Computed values

Crystal & Space group & System & Functional & Remark & Result \\
\hline
α-cristobalite SiO2(101) with 4.9 single silanols per nm² & - & band of the torsion of OH bonded to Si (one mode per cell) at the reacting site before the step O-MoCl4* + BEt3 → O-MoEtCl3* + BEt2Cl (earlier: MoCl5 binds at O-H and loses Cl as HCl), 1.6 nm² cell & rev-vdW-DF2 & such values missed their lab check in r2SCAN+rVV10 & harmonic wavenumber 504 cm-1 \\
(10-10) face of beta-Si3N4 carrying 4.5 NH2 sites and 4.5 NH sites per nm² & - & gain peak (mostly the antisymmetric deformation of CH3 bonded to Si) in the infrared difference spectrum (after less before, reacting groups only, field normal to the surface, 20 cm-1 line width) of the step N-H* + SiMe3(NMe2) → N-SiMe3* + HNMe2, 1.3 nm² cell & r2SCAN+rVV10 & such values missed their lab check in r2SCAN+rVV10; the product may have lower forms & harmonic wavenumber 1464 cm-1 \\
(001) face of silicon (2×1 structure, rest of the surface covered with H) & - & band of the symmetric Ge-Si stretch of Si bonded to two Cl and two Ge (mixed with the symmetric Si-Cl stretch of Cl bonded to Si; one mode per cell) at the reacting site after the step SiCl2(g) → SiCl2* (at the two atoms of one dimer (bare Ge and bare Ge)), 2.4 nm² cell & DFT (PBEsol) & the product may have lower forms; less sure, as it couples to atoms that were held & harmonic wavenumber 291 cm-1 \\
HfO2 & Pca21 & Ti on Hf's site next to interstitial O, charge 0, at a 3-fold site of O, C1 symmetry, local vibrational mode: the only one, mainly a stretch of O-O & RPBE at r2SCAN's lattice & its lab check passed, but had no case like this; the structure may be metastable in r2SCAN & harmonic wavenumber 914 cm-1 \\
clean Rh(111) surface & - & band of the Si-H stretch of SiH bonded to three Rh (one mode per cell) at the reacting site before the step SiH3* → SiH2* + H* (earlier: SiH4 dissociates at its bond to H), 1.0 nm² cell & DFT (PBEsol) & such values missed their lab check in r2SCAN+rVV10; two H had left the Si atom beforehand, which the equation doesn't show & harmonic wavenumber 2100 cm-1 \\
alpha-Al2O3 & - & N(O)-Zr(Al) pair, charge -1, C1 symmetry, local vibrational mode: the only one & r2SCAN meta-GGA & its lab check passed, but had no case like this; may lie within the host's longitudinal optical band & harmonic wavenumber 918 cm-1; harmonic wavenumber (¹⁵N in place of ¹⁴N at the defect's N) 899 cm-1 \\
zinc-blende GaP & F-43m & N(P)-H(i) pair, charge -1, C2v symmetry, local vibrational mode: the 6th highest of 6 & r2SCAN meta-GGA & the cell may be too small & harmonic wavenumber 425 cm-1; harmonic wavenumber (¹⁵N in place of ¹⁴N at the defect's N) 415 cm-1 \\
ZB GaAs & - & Be(Ga)-Te(As) pair, charge 0, C3v symmetry, local vibrational mode: the 2nd highest of 2 & RPBE at r2SCAN's lattice & - & harmonic wavenumber (64-site cell, one k-point) 432 cm-1 \\
hydroxylated monoclinic ZrO2(001) slab carrying 7.5 bridging OH groups per square nanometer & - & band of the O-H stretch of weakly hydrogen-bonded OH bonded to two Zr (2 modes per cell) at the reacting site after the step O-H* + HfCl4 → O-HfCl3* + HCl, 1.1 nm² cell & r2SCAN+rVV10 & such values missed their lab check in r2SCAN+rVV10; the product may have lower forms & harmonic wavenumber (intensity-weighted mean) 3729 cm-1; harmonic wavenumber with D in place of H 2715 cm-1 \\
4H-SiC & - & Be(Si)-O(i) pair, 4H polytype, charge 0, Cs symmetry, local vibrational mode: the 2nd highest of 2 & r2SCAN meta-GGA & may lie within the host's longitudinal optical band & harmonic wavenumber 989 cm-1; harmonic wavenumber (96-site cell, one k-point) 997 cm-1 \\
hexagonal La2O3 & P-3m1 & Hf(La)-N(O) pair, charge +3, at a 4-fold site of O, C1 symmetry, local vibrational mode: the only one found about its light atoms, mainly a stretch of O-N & PBEsol at r2SCAN's lattice & its lab check passed, but had no case like this & harmonic wavenumber 1079 cm-1 \\
(2×1) reconstruction of clean Ge(001) & - & band of the umbrella of CH3 bonded to Si (one mode per cell) at the reacting site after the step SiH3CH3(g) → SiH2CH3* + H* (at the two atoms of one dimer (bare Ge and bare Ge)), 2.6 nm² cell & DFT (PBEsol) & the product may have lower forms & harmonic wavenumber 1203 cm-1 \\
bare Ir(111) & - & band of the rock of CH3 bonded to Si (the 3rd highest in wavenumber of 3 such; one mode per cell) at the reacting site after the step SiMe3* → SiMe2* + Me* (earlier: SiMe3(NMe2) dissociates at its bond to NMe2), 1.0 nm² cell & DFT (PBEsol) & such values missed their lab check in r2SCAN+rVV10; the product may have lower forms & harmonic wavenumber 667 cm-1 \\
w-AlN & - & Zr(Al)-H(i) pair, charge 0, Cs symmetry, local vibrational mode: the 3rd highest of 3 & PBEsol at r2SCAN's lattice & - & harmonic wavenumber 1240 cm-1 \\
clean Ru(0001) surface & - & band of the rock of CH2 bonded to C and three Ru (one mode per cell) at the reacting site before the step ZnEt* → Zn* + Et* (earlier: ZnEt2 dissociates at its bond to Et), 1.0 nm² cell & rev-vdW-DF2 & such values missed their lab check in r2SCAN+rVV10 & harmonic wavenumber 595 cm-1 \\
hexagonal GaN & - & Ge(Ga)-P(N) pair, charge +1, Cs symmetry, local vibrational mode: the 3rd highest of 3, in a phonon gap & HSE06 at r2SCAN's lattice & its lab check passed, but had no case like this & harmonic wavenumber 466 cm-1 \\